Calculated properties

- BaF2(111), reaction Ba* + F* + SiCl4(g) → BaCl* + SiFCl3(g) at a top Ba atom (originally bonded to 7 F), 1.48 nm² cell: r2SCAN+rVV10 (remark: not checked against measurements) ligand-uptake reaction energy -0.83 eV
- indium zinc oxide (amorphous, 2 In per 1 Zn), Zn atom (bonded to 3 O and 1 H; to 4 O without the defect; 1.82 Å from the defect) at interstitial H (charge -1; as H on metal; nearest metals In at 1.7 Å, Zn at 1.8 Å, In at 2.1 Å, In at 3.3 Å and In at 3.4 Å): LAK on r2SCAN geometries (remark: such values missed their lab check; a learned potential made the glass; usually not the lowest form at this charge) C_Q(⁶⁷Zn) 53.1 MHz
- In-Ga-Zn oxide (amorphous, 2:3:1 metal atomic ratio), Ga atom (bonded to 4 O; to 5 O without the defect; 2.10 Å from the defect) at an O vacancy (charge +2; the missing O was bonded to 2 In and 2 Ga; nearest metals Ga at 2.1 Å, In at 2.3 Å, Ga at 2.4 Å, In at 2.7 Å and Ga at 3.3 Å): r²SCAN (remark: such values missed their lab check; a learned potential made the glass; the sign means little, as η is near 1) C_Q(⁷¹Ga) 17.3 MHz, EFG tensor asymmetry 0.92
- Ti5Si3(0001) slab with one Ge atom substituted at the Ti site 5.1 Å below its Si/Ti-terminated surface, off-site relaxation of Ge: RPBE on rescaled rev-vdW-DF2 geometries (remark: the same calculation in rev-vdW-DF2 missed its lab check on pure metals) reaction energy ΔE for host + Ge(s) → Ge-substituted host + Ti(s) 2.41 eV
- gaseous InMe2(CF3), name: dimethyl(trifluoromethyl)indium: binary-encounter-Bethe (BEB) theory on Hartree-Fock orbitals with an ωB97M-V threshold (remark: this method missed its lab check) maximum total electron ionization cross section σ_max 13.7 Å²
- α-cristobalite SiO2(101) with 4.9 single silanols per nm², O atom (in Cl2HO3Si; bonded to H and O; accepting an H bond from O, donating an H bond to O) of the adsorbed product of the step O-SiHCl2* + O3 → O-SiCl2(OOOH)* (earlier: SiHCl3 binds at O-H and loses Cl as HCl), coverage 0.61 per nm²: r2SCAN ΔSCF on r2SCAN+rVV10 geometries (remark: not checked against measurements; the product may have lower forms) initial-state term of ΔE_B(O 1s) relative to O bonded to O in gaseous O3 -0.82 eV
- Al3Ti film grown by thermal ALD from successive Ti(CH3)Cl3, Al(CH3)2Cl and H2 exposures, in that order, on Al-terminated Al3Ti(110), doses: 10 Pa for 2 s then 100 Pa for 10 s then 100 Pa for 10 s, with 5 s purges: a mean-field microkinetic model on RPBE//rev-vdW-DF2 (worse than guessing on published processes) (remark: this model missed its lab check; growth from the precursor alone may be false; the model has no sink for the precursor's carbon, so any that stays limits growth; saturation is unsure, as dense layers rebuild the surface; no growth of Al3Ti, with solid TiC favoured; that may be false, as this functional puts deposition too far uphill; not yet steady) net Al growth per cycle at 100 °C 0.024 atoms/nm², net Ti growth per cycle at 100 °C 0.024 atoms/nm²
- bilayer of GaSe-type Ga2SeTe (Se-Ga-Ga-Te from the bottom) on ZrSe2 sliding from AbC AccA to AbC BaaB stacking, stacking listed bottom to top, anions in uppercase, layers strained to a common in-plane lattice constant: optB86b-vdW (remark: not checked against measurements; rough, as the gap is nearly or fully closed) change in the electrostatic potential discontinuity, top-side minus bottom-side vacuum -31.6 mV, switchable vertical polarization in 2D (half the absolute difference in areal dipole density between the two states) 0.140 pC/m
- amorphous InGaZnO4 slab bearing 6.9 OH per square nanometer of surface, band of the skeletal bend at SiH2 bonded to N and O (mixed with the skeletal bend at N bonded to two C and Si; N-Si stretch of SiH2 bonded to N and O; one mode per cell) at the reacting site before the step O-H* + O-SiH2(NEt2)* → (O)2SiH2* + HNEt2 (earlier: SiH2(NEt2)2 binds at O-H and loses NEt2 as HNEt2), cell area 1.2 nm²: GGA-PBEsol (remark: not checked against measurements; one small patch, and a learned potential made the glass; rough, from few k-points) per-cell infrared absorption intensity summed over x and y in the surface plane 14 km/mol
- O vacancy near the a-Al2O3/ZnO(11-20) interface, 3.8 Å into the ZnO from interface 1, total charge 0, reaction: the O vacancy + H2 → 2 H on its cations: r²SCAN (remark: one path at one site in one model; not checked against measurements) forward activation energy 0.24 eV, backward barrier 1.56 eV, reaction energy ΔE_r (E_FS − E_IS) -1.31 eV
- N2H4* → NH2NH* + H* on EtCp-precovered Ir(211) (1.6 EtCp/nm²), surface cell area 1.82 nm²: RPBE//rev-vdW-DF2 (remark: not checked against measurements) Δ_rE for separately adsorbed species -0.70 eV
- a 6-layer stack of WS2 in AbA BcB AbA BcB CaC BcB stacking, sites lettered from the bottom, anions in capitals: HSE06 on r2SCAN+rVV10 geometries (remark: not checked against measurements) projected weight of the lowest-energy conduction band state on layer 5 from the bottom 0.00 %, projected weight of the lowest-energy conduction band state on layer 6 from the bottom 0.00 %